DFT-r2SCAN gives NaVTcS3 in No. 2 a ΔH_f of -1.01 eV atom⁻¹.